First-principles data

Formula  Symmetry  System  Functional  Remark  Substitution energy [eV]
SnGeSiN$_{4}$  Pm, monoclinic  Bi$_{Ge}$ center (site 1 of 2), 1 in 4  DFT (PBE)  -  4.0
Al$_{5}$GaP$_{3}$As$_{3}$  P3m1, trigonal  Zn$_{Al}$ center (site 3 of 5), 1 in 20  r2SCAN meta-GGA  -  1.4
Sn$_{4}$La$_{3}$  P2$_{1}$/m, monoclinic  Ge$_{Sn}$ center (next to 7 La and 2 Sn), 1 in 16  MACE-MPA-0 (machine-learned potential)  -  0.0
GST124  R$\bar{3}$m, rhombohedral  Ga$_{Ge}$ center, 1 in 4  PET-MAD-S 1.6 (machine-learned potential)  -  -0.6
MoW$_{3}$Se$_{6}$Te$_{2}$  Pmm2, orthorhombic  I$_{Te}$ center, 1 in 4  MACE-MPA-0+D3(BJ) (machine-learned potential)  -  0.1
GST  Cm, monoclinic  Al$_{Ge}$ center (site 2 of 2), 1 in 8  r2SCAN meta-GGA  doubtful: it includes the strain energy of another functional's geometry  -0.5
GaAlP2  R3m  Te substituting for P (next to 3 Al and 1 Ga), under +4.5% of biaxial strain in the (0001) plane ({111} on the underlying cubic axes), 1 in 14  SevenNet-l3i5 (machine-learned potential)  -  0.0
Al$_{3}$InAs$_{4}$  P$\bar{4}$3m, cubic  Mg$_{Al}$ center, 1 in 12  DFT (PBEsol)  doubtful: it includes the strain energy of another functional's geometry  0.6
InScN$_{2}$  R$\bar{3}$m, rhombohedral  Pb$_{In}$ center, under -2% of biaxial strain in the (0001) plane ({111} on the underlying cubic axes), 1 in 7  r2SCAN+rVV10  doubtful: it includes the strain energy of another functional's geometry  3.0
Sn$_{3}$TiS$_{6}$Se$_{2}$  Cm, monoclinic  As$_{Se}$ center (next to 2 Sn and 1 Ti), 1 in 4  DFT (PBE)  -  1.6
Al$_{2}$In$_{3}$P$_{4}$As  Cm, monoclinic  Hg$_{In}$ center (site 2 of 3), 1 in 9  PET-OMat-S (machine-learned potential)  -  1.2
Ge$_{3}$Si  R3m, rhombohedral  Sb$_{Ge}$ center (next to 4 Ge), 1 in 21  WC  doubtful: it includes the strain energy of another functional's geometry  1.0